Formula & Symmetry & Theory & Result \\
\hline
MgVTeO6 & P-31c & r²SCAN & mean Bader basin volume (Mg) 5.1 Å³; mean Bader basin volume (V) 6.8 Å³; mean Bader basin volume (Te) 8.5 Å³; mean Bader basin volume (O) 13.1 Å³ \\
monoclinic VLaO$_3$ & - & r²SCAN+U & mean Bader basin volume (La) 17.4 Å³; mean Bader basin volume (V) 7.6 Å³; mean Bader basin volume (O) 11.9 Å³ \\
rubidium lanthanum yttrium sulfide Rb$_3$LaY$_2$S$_6$ & C2/m & r²SCAN+rVV10 & mean Bader basin volume (Rb) 27.6 Å³; mean Bader basin volume (La) 21.2 Å³; mean Bader basin volume (Y) 14.8 Å³; mean Bader basin volume (S) 33.9 Å³ \\
TiV$_2$W intermetallic & P4/mmm & r²SCAN & mean Bader basin volume (Ti) 11.2 Å³; mean Bader basin volume (V) 12.9 Å³; mean Bader basin volume (W) 22.5 Å³ \\
scandium nickel germanide ScNiGe$_2$ & Immm & r²SCAN & mean Bader basin volume (Sc) 11.6 Å³; mean Bader basin volume (Ni) 14.5 Å³; mean Bader basin volume (Ge) 19.2 Å³ \\
LaYPdAg & Amm2 & r²SCAN & mean Bader basin volume (La) 23.9 Å³; mean Bader basin volume (Y) 18.1 Å³; mean Bader basin volume (Pd) 30.3 Å³; mean Bader basin volume (Ag) 29.1 Å³ \\
AmSiF$_7$ & P2$_1$ & r²SCAN & mean Bader basin volume (Am) 17.0 Å³; mean Bader basin volume (Si) 2.3 Å³; mean Bader basin volume (F) 13.7 Å³ \\
C$_4$H$_7$O$_3$N & Pc & r²SCAN+rVV10 & mean Bader basin volume (C) 6.9 Å³; mean Bader basin volume (H) 4.8 Å³; mean Bader basin volume (O) 17.3 Å³; mean Bader basin volume (N) 17.4 Å³ \\
Sc$_5$Ge$_2$As & I4/mcm & r²SCAN & mean Bader basin volume (Sc) 13.5 Å³; mean Bader basin volume (Ge) 28.3 Å³; mean Bader basin volume (As) 33.4 Å³ \\
Sr$_3$Au$_4$Al$_7$ intermetallic & C2/m & r²SCAN & mean Bader basin volume (Sr) 17.9 Å³; mean Bader basin volume (Au) 34.4 Å³; mean Bader basin volume (Al) 14.6 Å³ \\
copper rhodium selenide CuRhSe$_4$ & C2/m & r²SCAN & mean Bader basin volume (Cu) 13.1 Å³; mean Bader basin volume (Rh) 15.5 Å³; mean Bader basin volume (Se) 22.4 Å³ \\
RbNa2Cd2F7 & I4/mmm & r²SCAN & mean Bader basin volume (Rb) 26.5 Å³; mean Bader basin volume (Na) 7.9 Å³; mean Bader basin volume (Cd) 14.0 Å³; mean Bader basin volume (F) 16.4 Å³ \\
Hf4SnC2S & P-6m2 & r²SCAN & mean Bader basin volume (Hf) 13.0 Å³; mean Bader basin volume (Sn) 27.8 Å³; mean Bader basin volume (C) 14.3 Å³; mean Bader basin volume (S) 20.2 Å³ \\
BiSb$_3$S$_6$ & P2$_1$/m & r²SCAN+rVV10 & mean Bader basin volume (Bi) 20.6 Å³; mean Bader basin volume (Sb) 23.1 Å³; mean Bader basin volume (S) 26.6 Å³ \\
GaSe2 & P1 & r²SCAN+rVV10 & mean Bader basin volume (Ga) 14.5 Å³; mean Bader basin volume (Se) 30.0 Å³ \\
zinc tungsten oxide Zn$_2$WO$_4$ & C2/c & r²SCAN+U & mean Bader basin volume (Zn) 16.0 Å³; mean Bader basin volume (W) 9.2 Å³; mean Bader basin volume (O) 13.1 Å³ \\
C$_{12}$H$_{12}$Br$_4$CuN$_2$ & P$\bar{1}$ & r²SCAN+rVV10 & mean Bader basin volume (N) 11.8 Å³; mean Bader basin volume (H) 6.5 Å³; mean Bader basin volume (Cu) 12.4 Å³; mean Bader basin volume (C) 9.9 Å³; mean Bader basin volume (Br) 36.2 Å³ \\
β-Hf$_2$O$_9$P$_2$ & - & r²SCAN & mean Bader basin volume (Hf) 9.8 Å³; mean Bader basin volume (P) 2.8 Å³; mean Bader basin volume (O) 15.6 Å³ \\
Tl2Sr2USe6 & C2/m & r²SCAN+rVV10 & mean Bader basin volume (Tl) 32.2 Å³; mean Bader basin volume (Sr) 19.7 Å³; mean Bader basin volume (U) 18.9 Å³; mean Bader basin volume (Se) 37.9 Å³ \\
C$_{19}$H$_{15}$N$_3$O$_3$ & P$\bar{1}$ & r²SCAN+rVV10 & mean Bader basin volume (C) 9.7 Å³; mean Bader basin volume (H) 5.9 Å³; mean Bader basin volume (O) 16.4 Å³; mean Bader basin volume (N) 14.8 Å³ \\
iron palladium germanide Fe$_2$Pd$_6$Ge & Fmmm & r²SCAN & mean Bader basin volume (Fe) 10.2 Å³; mean Bader basin volume (Pd) 16.2 Å³; mean Bader basin volume (Ge) 12.6 Å³ \\
Tm3Sb & P42/n & r²SCAN+rVV10 & mean Bader basin volume (Tm) 24.3 Å³; mean Bader basin volume (Sb) 38.1 Å³ \\
MoIrPt2 & Pmm2 & r²SCAN & mean Bader basin volume (Mo) 12.3 Å³; mean Bader basin volume (Ir) 15.7 Å³; mean Bader basin volume (Pt) 15.9 Å³ \\
Mg6AgIn5 & Cmmm & r²SCAN & mean Bader basin volume (Mg) 7.9 Å³; mean Bader basin volume (Ag) 31.9 Å³; mean Bader basin volume (In) 36.7 Å³ \\
Pd$_{13}$Ga$_2$ intermetallic & P$\bar{1}$ & r²SCAN & mean Bader basin volume (Pd) 15.3 Å³; mean Bader basin volume (Ga) 11.3 Å³ \\
barium gallium bromide Ba$_4$GaBr$_3$ & P2/c & r²SCAN+rVV10 & mean Bader basin volume (Ba) 32.1 Å³; mean Bader basin volume (Ga) 53.0 Å³; mean Bader basin volume (Br) 41.2 Å³ \\
InGe$_6$Se$_8$ & R$\bar{3}$ & r²SCAN+rVV10 & mean Bader basin volume (In) 16.6 Å³; mean Bader basin volume (Ge) 20.0 Å³; mean Bader basin volume (Se) 29.9 Å³ \\
Pt2InSb & P-6m2 & r²SCAN & mean Bader basin volume (Pt) 21.9 Å³; mean Bader basin volume (In) 17.1 Å³; mean Bader basin volume (Sb) 20.6 Å³ \\
Mg$_2$ZrCo intermetallic & P4mm & r²SCAN & mean Bader basin volume (Mg) 13.5 Å³; mean Bader basin volume (Zr) 21.2 Å³; mean Bader basin volume (Co) 28.7 Å³ \\
Sr3IrSn3 & C2/m & r²SCAN & mean Bader basin volume (Sr) 21.3 Å³; mean Bader basin volume (Ir) 32.0 Å³; mean Bader basin volume (Sn) 38.6 Å³ \\
MgHfZn$_3$ intermetallic & Cmcm & r²SCAN & mean Bader basin volume (Mg) 7.1 Å³; mean Bader basin volume (Hf) 15.8 Å³; mean Bader basin volume (Zn) 20.6 Å³ \\
Ga$_2$CoTeO$_6$ & C2/c & r²SCAN+U & mean Bader basin volume (Co) 9.6 Å³; mean Bader basin volume (Ga) 8.7 Å³; mean Bader basin volume (Te) 14.8 Å³; mean Bader basin volume (O) 13.2 Å³ \\